{"compound": "titanium monosilicide (TiSi)", "space_group": "No. 65", "system": "(100) surface plane, film thickness 10.9 Å", "method": "SevenNet-l3i5 (machine-learned potential)", "surface energy γ [J m-2]": 1.4}
{"compound": "ZrAgGe", "space_group": "I4/mmm", "system": "(001) surface, 21.5 Å film", "method": "PBEsol", "surface energy γ [J m-2]": 1.7}
{"compound": "hcp scandium(0001) surface", "system": "film thickness 5.1 Å", "method": "PBE", "remark": "doubtful: it includes the strain energy of another functional's geometry", "surface energy γ [J m-2]": 1.2}
{"compound": "chalcopyrite magnesium silicon nitride(110) surface", "space_group": "No. 122", "system": "film thickness 4.9 Å", "method": "PBE", "remark": "doubtful: it includes the strain energy of another functional's geometry", "surface energy γ [J m-2]": 2.0}
{"compound": "RuCuAl4", "space_group": "I422", "system": "(100) surface, 9.0 Å film", "method": "PBE", "surface energy γ [J m-2]": 1.6}
{"compound": "MoCrAl", "space_group": "I4mm", "system": "(110) surface, 6.6 Å film", "method": "SevenNet-l3i5 (machine-learned potential)", "surface energy γ [J m-2]": 1.9}
{"compound": "ordered AlP0.75As0.25(010) surface", "space_group": "No. 8", "system": "film thickness 9.8 Å", "method": "PBE+D3(BJ)", "remark": "doubtful: it includes the strain energy of another functional's geometry", "surface energy γ [J m-2]": 1.2}
{"compound": "BaSrTiSnO6(100) surface", "space_group": "No. 82", "system": "film thickness 11.3 Å", "method": "rigid-ion Morse (force field)", "remark": "doubtful", "surface energy γ [J m-2]": 1.8}
{"compound": "Ti-Ru compound TiRu2", "space_group": "No. 141", "system": "(001) surface plane, film thickness 5.9 Å", "method": "PBEsol", "surface energy γ [J m-2]": 2.6}
{"compound": "cadmium metastannate (CdSnO3)", "space_group": "No. 62", "system": "(001) surface plane, film thickness 8.3 Å", "method": "LAK", "remark": "doubtful: it includes the strain energy of another functional's geometry", "surface energy γ [J m-2]": 1.4}
{"compound": "marcasite-type RuSb2", "space_group": "Pnnm", "system": "(010) surface, 6.7 Å film", "method": "PBE", "remark": "doubtful: it includes the strain energy of another functional's geometry", "surface energy γ [J m-2]": 1.1}
{"compound": "Ga2CO", "space_group": "R3m", "system": "(11-20) surface, 9.9 Å film", "method": "PBEsol", "surface energy γ [J m-2]": 1.2}
{"compound": "PtNiSi2 (platinum nickel silicide)", "space_group": "No. 31", "system": "(100) surface plane, film thickness 10.6 Å", "method": "PET-OMat-S (machine-learned potential)", "surface energy γ [J m-2]": 1.5}
{"compound": "zinc tin trioxide (ZnSnO3)", "space_group": "No. 12", "system": "(001) surface plane, film thickness 17.7 Å", "method": "PBE+D3(BJ)", "remark": "doubtful: it includes the strain energy of another functional's geometry", "surface energy γ [J m-2]": 0.9}
{"compound": "ThCr2Si2-type LaCo2P2", "space_group": "I4/mmm", "system": "(101) surface, 7.1 Å film", "method": "PET-OMat-S (machine-learned potential)", "surface energy γ [J m-2]": 1.2}
{"compound": "Sc2TiSiO7(010) surface", "space_group": "No. 8", "system": "film thickness 8.6 Å", "method": "rigid-ion Morse (force field)", "surface energy γ [J m-2]": 1.5}
{"compound": "C54 titanium disilicide(100) surface", "system": "film thickness 7.1 Å", "method": "PBE", "remark": "doubtful: it includes the strain energy of another functional's geometry", "surface energy γ [J m-2]": 2.1}
{"compound": "PNbS4(100) surface", "space_group": "No. 82", "system": "film thickness 11.3 Å", "method": "r2SCAN", "remark": "doubtful: the cells may differ in a second way, such as a distortion that only some of them made, so their differences needn't come from the stated change", "surface energy γ [J m-2]": -0.1}
{"compound": "Be3ZnO4 (beryllium zinc oxide)", "space_group": "No. 38", "system": "(110) surface plane, film thickness 6.4 Å", "method": "PBE", "remark": "doubtful: it includes the strain energy of another functional's geometry", "surface energy γ [J m-2]": 1.5}
{"compound": "α-lithium metagallate(11-20) surface", "space_group": "No. 166", "system": "film thickness 8.7 Å", "method": "r2SCAN+D4", "remark": "doubtful: it includes the strain energy of another functional's geometry", "surface energy γ [J m-2]": 2.0}
{"compound": "ordered RuNiSi0.5Ge0.5(11-20) surface", "space_group": "No. 156", "system": "film thickness 4.1 Å", "method": "PBE", "surface energy γ [J m-2]": 1.6}
{"compound": "La2YLuO6", "space_group": "P3m1", "system": "(11-20) surface, 7.5 Å film", "method": "PBEsol", "surface energy γ [J m-2]": 1.1}
{"compound": "rutile germanium(IV) oxide(101) surface", "system": "film thickness 9.7 Å", "method": "r2SCAN", "remark": "doubtful: it includes the strain energy of another functional's geometry", "surface energy γ [J m-2]": 1.9}
{"compound": "Nb5Sb4 (niobium antimonide)", "space_group": "No. 87", "system": "(001) surface plane, film thickness 5.4 Å", "method": "PBE", "surface energy γ [J m-2]": 1.4}
{"compound": "SrCdSnH2 (strontium cadmium tin hydride)", "space_group": "No. 156", "system": "(11-20) surface plane, film thickness 7.1 Å", "method": "PBEsol", "surface energy γ [J m-2]": 0.6}
{"compound": "ditantalum pentoxide (Ta2O5)", "space_group": "No. 59", "system": "(010) surface plane, film thickness 13.0 Å", "method": "PBEsol", "surface energy γ [J m-2]": 0.8}
{"compound": "Ag", "space_group": "Fm-3m", "system": "(001) surface, 6.1 Å film", "method": "PBEsol", "surface energy γ [J m-2]": 1.1, "experimental value": "Ag (Fm-3m): mean surface energy = 1.086 J/m²"}
{"compound": "Mg3F2Br4", "space_group": "I4/mmm", "system": "(100) surface, 15.7 Å film", "method": "PBE", "surface energy γ [J m-2]": 0.1}
{"compound": "B2 AuMg", "space_group": "Pm-3m", "system": "(110) surface, 4.6 Å film", "method": "LDA (VWN)", "remark": "doubtful: it includes the strain energy of another functional's geometry", "surface energy γ [J m-2]": 1.1}
{"compound": "CdSnPAs", "space_group": "R3m", "system": "(11-20) surface, 6.4 Å film", "method": "PBEsol", "surface energy γ [J m-2]": 0.5}
{"compound": "Sn5S2Se3", "space_group": "R-3m", "system": "(11-20) surface, 6.3 Å film", "method": "SevenNet-0 (machine-learned potential)", "surface energy γ [J m-2]": 0.3}
{"compound": "ordered Sn0.5Si0.5(100) surface", "space_group": "No. 119", "system": "film thickness 13.4 Å", "method": "SevenNet-0 (machine-learned potential)", "surface energy γ [J m-2]": 0.3}